Computed values

* a-InGaZnO4 obtained at a quenching rate of 3 K ps⁻¹, O atom (of a hydroxyl; neighbours Ga at 2.04 Å (which has 5 O), Zn at 2.16 Å (5 O), In at 2.18 Å (6 O); H at 1.001 Å; 1.0 Å from the defect) at interstitial H (charge +1; as a hydroxyl; nearest metals Zn at 2.3 Å, Ga at 2.4 Å, Zn at 2.4 Å, In at 2.6 Å and Zn at 2.7 Å): r²SCAN ΔSCF (remark: a learned potential made the glass; without the cell's charged background, about 0.2 eV higher per unit of positive charge) O 1s BE shift vs. mean O BE of the defect-free film 0.85 eV
* c-indium sesquioxide, Na substituting for In (Na_{In}), charge -2, on the In site with 6 O at 2.18 Å, atom: O with 3 In at 2.07 to 2.16 Å and 1 Na at 2.34 Å, 2.3 Å from the defect: r²SCAN ΔSCF (remark: such values missed their lab check) ΔEB(O 1s) relative to the perfect crystal -1.25 eV, O 1s BE shift due to initial-state effects, relative to the perfect lattice -1.36 eV, final-state contribution to the O 1s core-level shift relative to the perfect crystal 0.11 eV
* pristine p(2×2)-reconstructed Si(100) with buckled dimers, O atom (in OS; bonded to S, and to Si of the surface) of reacted SOCl2 (split into OS (on Si) and 2 × Cl (on Si)), surface concentration Γ = 0.85 nm⁻²: r²SCAN ΔSCF on r²SCAN+rVV10 geometries (remark: not checked against measurements; other products may be lower) O 1s XPS chemical shift referenced to the O atom bonded to S in the free SOCl2 molecule -2.79 eV, O 1s initial-state shift vs. S-bound O in SOCl2(g) -0.39 eV, core-hole screening part of the O 1s CLS relative to O bonded to S in an isolated SOCl2 molecule -2.40 eV
* Ge(001) with an overlayer of GeO2, O atom (bonded to 2 Ge at 1.77 Å with an angle of 125°; 5.0 Å into the amorphous GeO2 from the interface) in a stack: HSE06 ΔSCF (remark: atoms' shifts narrowly missed their lab check; one small model of the interface) O 1s binding energy shift relative to the average inside the amorphous GeO2 -0.01 eV
* alpha-aluminium oxide, interstitial N atom (N_{i}), charge -1, atom: O with 1 N at 1.50 Å and 2 Al at 1.81 to 1.88 Å, 1.5 Å from the defect: r²SCAN ΔSCF (remark: such values missed their lab check) ΔEB(O 1s) relative to the perfect crystal -0.81 eV, O 1s BE shift due to initial-state effects, relative to the perfect lattice -0.59 eV, final-state contribution to the O 1s core-level shift relative to the perfect crystal -0.22 eV
* amorphous InGaZnO_x (In/Ga/Zn molar ratio 3/1/2), O atom (neighbours Zn at 1.94 Å (which has 4 O), In at 2.16 Å (7 O), In at 2.20 Å (6 O), In at 2.20 Å (7 O); 3.12 Å from the defect) at an O vacancy holding one H (charge +1; as H on metal; the missing O was bonded to 2 In, 1 Ga and 1 Zn; nearest metals Zn at 1.8 Å, In at 2.0 Å, In at 2.1 Å, Ga at 2.8 Å and Ga at 3.5 Å): HSE06 ΔSCF on r²SCAN geometries (remark: not checked against measurements; a learned potential made the glass; without the cell's charged background, about 0.2 eV higher per unit of positive charge) O 1s BE shift vs. mean O BE of the defect-free film -0.41 eV
* hydroxylated monoclinic HfO2(-111), with 2.3 terminal OH and 2.3 bridging OH per nm², O atom (in C5H13O2Si; bonded to C and Si, and to Hf of the surface; one of 2 alike) of the adsorbed product of the step O-H* + Si(nPr)(OMe)3 → O-Si(nPr)(OMe)2* + MeOH, coverage 0.76 per nm²: r²SCAN ΔSCF on r²SCAN+rVV10 geometries (remark: not checked against measurements; the product may have lower forms) core-level O 1s binding-energy shift (relative to O bonded to C and Si in gaseous Si(nPr)(OMe)3) -0.51 eV, initial-state part of the O 1s shift (relative to O bonded to C and Si in gaseous Si(nPr)(OMe)3) 1.09 eV, final-state (screening) part of the O 1s shift (relative to O bonded to C and Si in gaseous Si(nPr)(OMe)3) -1.60 eV
* bare NiAl(110), O atom (bonded to 2 Al and Ni of the surface) of reacted CO2 (split into O (on Al and Ni) and CO (on Ni)), coverage 1.08 per nm²: RPBE ΔSCF on r²SCAN+rVV10 geometries (remark: not checked against measurements; other products may be lower) ΔEB(O 1s) relative to C-bonded O in CO2 gas with the surface's pre-adsorption work function added -6.86 eV
* silanol-terminated SiO2 (α-cristobalite, (101) face) with 4.9 single ≡Si–OH sites per nm², O atom (in C2H7HfO2; bonded to C and Hf; accepting an H bond from O; one of 2 alike) of the adsorbed product of the step O-Hf(OMe)3* → O-HfH(OMe)2* + H2C=O (earlier: Hf(OMe)4 monomer binds at O-H and loses OMe as MeOH), surface concentration Γ = 0.61 nm⁻²: r²SCAN ΔSCF on r²SCAN+rVV10 geometries (remark: not checked against measurements; the product may have lower forms) EB(O 1s) − EB(O 1s of O bonded to C and Hf in Hf(OMe)4 gas) 0.24 eV, initial-state part of the O 1s shift (relative to O bonded to C and Hf in gaseous Hf(OMe)4) 0.92 eV, final-state (screening) part of the O 1s shift (relative to O bonded to C and Hf in gaseous Hf(OMe)4) -0.68 eV
* amorphous indium gallium oxide with an atomic In:Ga ratio of 3:1, O atom (neighbours Ga at 1.83 Å (which has 4 O), Ga at 1.87 Å (4 O), In at 2.27 Å (6 O); 2.13 Å from the defect) at an O vacancy (charge +2; the missing O was bonded to 1 In and 2 Ga; nearest metals Ga at 2.0 Å, Ga at 2.1 Å, In at 2.2 Å, Ga at 3.2 Å and In at 3.2 Å): HSE06 ΔSCF on r²SCAN geometries (remark: not checked against measurements; a learned potential made the glass; without the cell's charged background, about 0.2 eV higher per unit of positive charge) O 1s BE shift vs. mean O BE of the defect-free film 0.95 eV
* bare TiN(100) surface, O atom (bonded to H and C, and to Ti of the surface; donating an H bond to N) of intact adsorbed iPrOH, surface concentration Γ = 0.86 nm⁻²: r²SCAN ΔSCF on r²SCAN+rVV10 geometries (remark: not checked against measurements; the hole is probably overscreened in this small cell) core-level O 1s binding-energy shift (relative to O bonded to H and C in gaseous iPrOH, after adding the adsorbate-free surface's work function) -1.57 eV, final-state (screening) part of the O 1s shift (relative to O bonded to H and C in gaseous iPrOH, after adding the adsorbate-free surface's work function) -2.70 eV
* a-HfO2/a-SiO2 between TiN(001) electrodes with 1.7 extra O atoms per nm², O atom (bonded to 3 Hf at 2.02 to 2.12 Å; 4.2 Å into the amorphous HfO2 from the electrode's outer plane) in a stack: r²SCAN ΔSCF (remark: atoms' shifts narrowly missed their lab check; one small model of the interface; the shift's zero is unsure by a few tenths of an eV) O 1s core-level shift with respect to the mean binding energy in a-HfO2 3–5.5 Å from the metal 0.20 eV